MnNb2S4Se2 (space group #156), collinear AFM, moments changing sign from one (0001) plane to the next; r²SCAN+rVV10; near-Fermi-level density of states (DOS, window half-width ≈ 0.4 eV) 0.395 states/eV per atom; maximum local spin moment 3.396 μ_B
Ge9C7 (space group #156); GFN1-xTB (tight binding) (remark: doubtful: it relaxed to a cell whose proportions differ from the given one's by over 8%); near-Fermi-level density of states (DOS, window half-width ≈ 0.4 eV) 0.296 states/eV per atom
Pb2CdSnTe4 (space group #66); PBEsol (remark: doubtful: it relaxed to a cell whose proportions differ from the given one's by over 8%); near-Fermi-level density of states (DOS, window half-width ≈ 0.4 eV) 0.133 states/eV per atom; ΔE relative to the I4/mmm configuration -11.57 meV atom⁻¹
Ta2VSnSe8 (space group P3m1), -3% uniaxial strain along [11-20]; r²SCAN+rVV10; near-Fermi-level density of states (DOS, window half-width ≈ 0.4 eV) 0.411 states/eV per atom; spin polarization P close to the Fermi level 30.11 %; maximum local spin moment 1.457 μ_B; strain energy per atom 7.220 meV atom⁻¹; uniaxial stress (+ tensile, − compressive) -3.595 GPa
BaSr2RuSb2O6 (space group #156), (0001) in-plane biaxial strain of +1%; OFR2; near-Fermi-level density of states (DOS, window half-width ≈ 0.4 eV) 0.342 states/eV per atom
ReW3O12 (space group Im-3m); r2SCAN; near-Fermi-level density of states (DOS, window half-width ≈ 0.4 eV) 0.132 states/eV per atom
Hf3Nb4N7 (space group C2/m); HSE06; near-Fermi-level density of states (DOS, window half-width ≈ 0.4 eV) 0.155 states/eV per atom
GeBi3O7 (space group #20); PBEsol (remark: doubtful: the average over energy may be far from the value at the Fermi level itself, and can even change the other way); near-Fermi-level density of states (DOS, window half-width ≈ 0.4 eV) 0.284 states/eV per atom
Cr5B3 (space group I4/mcm); r²SCAN-L; near-Fermi-level density of states (DOS, window half-width ≈ 0.4 eV) 0.826 states/eV per atom
Mg2Pt4AlGa3 (space group C2); LDA; near-Fermi-level density of states (DOS, window half-width ≈ 0.4 eV) 0.356 states/eV per atom
W2MoReSe8 (space group #44), biaxially strained by +3% in the (010) plane, cell otherwise fixed; vdW-DF3-opt1; near-Fermi-level density of states (DOS, window half-width ≈ 0.4 eV) 0.303 states/eV per atom
Ba2Nb5O9 (space group #123), biaxially strained by +2.25% in the (100) plane, cell otherwise fixed; PBEsol; near-Fermi-level density of states (DOS, window half-width ≈ 0.4 eV) 0.219 states/eV per atom; strain energy per atom 18.29 meV atom⁻¹; direction-averaged in-plane stress σip (positive for tension) 9.366 GPa
SnTe2 (space group #205), (111) in-plane biaxial strain of -1.5%; BLYP (remark: doubtful); near-Fermi-level density of states (DOS, window half-width ≈ 0.4 eV) 0.516 states/eV per atom
Sn6S5 (space group C2/m); HSE06; near-Fermi-level density of states (DOS, window half-width ≈ 0.4 eV) 0.236 states/eV per atom
CoPtNi2Si4 (space group Fmm2), I4mm order with 100% unlike pairs; HISS; near-Fermi-level density of states (DOS, window half-width ≈ 0.4 eV) 0.205 states/eV per atom
VSiC2 (space group #156), +1% axial strain along [11-20] at fixed cross-section; HSE06; near-Fermi-level density of states (DOS, window half-width ≈ 0.4 eV) 0.220 states/eV per atom